DFT results

Zn2Cu2Ti (space group Immm) was studied in r2SCAN, where its size of the Cu NMR quadrupolar coupling C_Q equals 4.83 MHz, its highest Cu NQR frequency equals 2.44 MHz, its V_zz at the Zn nucleus equals 4.65 ×10²¹ V/m², its (V_xx − V_yy)/V_zz at the Zn site equals 0.60, its size of the Zn NMR quadrupolar coupling C_Q equals 13.7 MHz and its highest Zn NQR frequency equals 3.87 MHz.